{"formula": "BP", "sg": "P-6m2", "expt.": "BP (zincblende, F-43m): electron mass 0.67 m_e (300 K)", "xc": "GFN1-xTB (tight binding)", "remark": "doubtful", "electron effective mass [m0]": 0.73}
{"formula": "TiSiC2", "sg": "P3m1, trigonal", "xc": "DFT (PBEsol)", "remark": "doubtful", "electron effective mass [m0]": 1.16}
{"formula": "BaBi2Te4", "case": "nanosheet", "xc": "DFT (PBE)", "electron effective mass [m0]": 0.12}
{"formula": "HfGeSi2O8", "sg": "Pmmm", "case": "+1.2% uniaxial strain along [100]", "xc": "DFT (PBE)", "electron effective mass [m0]": 0.39}
{"formula": "rutile TiO2", "sg": "P4_2/mnm, tetragonal", "expt.": "TiO2 (anatase, I41/amd): electron mass 1 m_e (approximate)", "xc": "DFT-LDA", "remark": "doubtful", "electron effective mass [m0]": 0.79}
{"formula": "Al2GeO4F2", "sg": "Pnma, orthorhombic", "xc": "r²SCAN+rVV10", "electron effective mass [m0]": 0.45}
{"formula": "PbAl2O4", "sg": "Ama2, orthorhombic", "xc": "DFT (PBEsol)", "electron effective mass [m0]": 0.97}
{"formula": "ScSb3STe5", "sg": "R3m, rhombohedral", "xc": "DFT-LDA", "electron effective mass [m0]": 0.20}
{"formula": "Ga3Al2N5", "sg": "I-4m2, tetragonal", "case": "+0.5% [001] uniaxial strain", "xc": "DFT (PBE)", "electron effective mass [m0]": 0.21}
{"formula": "BiSbTe3", "sg": "C2", "xc": "DFT (PBE)", "remark": "doubtful", "electron effective mass [m0]": 0.15}
{"formula": "cubic CsPbF3", "xc": "r²SCAN+D3(BJ)", "electron effective mass [m0]": 0.42}
{"formula": "GeSb2Se2Te2", "case": "sheet, -0.75% biaxial strain in its plane", "xc": "DFT (PBEsol)", "remark": "doubtful", "electron effective mass [m0]": 0.13}
{"formula": "ScInGaBN4", "sg": "P2/m", "xc": "DFT (PBE)", "electron effective mass [m0]": 0.34}
{"formula": "InGa3Se3S", "sg": "P3m1, trigonal", "case": "at 3 GPa", "xc": "LDA+SOC", "electron effective mass [m0]": 0.09}
{"formula": "Mo2Se3Te", "sg": "P3m1", "case": "+1.5% biaxial strain in the (0001) plane", "xc": "r2SCAN meta-GGA", "electron effective mass [m0]": 0.71}
{"formula": "beta-Zr2N2S", "xc": "r2SCAN meta-GGA", "electron effective mass [m0]": 0.43}
{"formula": "Sr2ScTaO6", "sg": "P4/mmm, tetragonal", "case": "under +5.4% shear between [110] and [001]", "xc": "DFT (PBE)", "remark": "doubtful", "electron effective mass [m0]": 0.45}
{"formula": "HfZr2TiO8", "sg": "C222, orthorhombic", "case": "biaxial ε∥ = +1%, (001) plane", "xc": "r2SCAN meta-GGA", "electron effective mass [m0]": 0.97}
{"formula": "LaYAl2O6", "sg": "I-42m, tetragonal", "xc": "optB86b-vdW", "electron effective mass [m0]": 0.66}
{"formula": "MgZn4S4Se", "sg": "R3m, rhombohedral", "case": "+1.5% [1-100] uniaxial strain", "xc": "DFT-LDA", "electron effective mass [m0]": 0.17}
{"formula": "BeMg3Hg3S7", "sg": "R3m, rhombohedral", "case": "biaxial ε∥ = +1.5%, (0001) plane", "xc": "DFT-LDA", "electron effective mass [m0]": 0.12}
{"formula": "ScInN2", "sg": "Pmmn", "xc": "PW91", "electron effective mass [m0]": 0.24}
{"formula": "Ge3Si3N8", "sg": "Pm, monoclinic", "case": "biaxial ε∥ = +2.25%, (001) plane", "xc": "DFT (PBEsol)", "electron effective mass [m0]": 0.36}
{"formula": "Cd4SeTe3", "sg": "Pmm2, orthorhombic", "xc": "r²SCAN+rVV10", "electron effective mass [m0]": 0.08}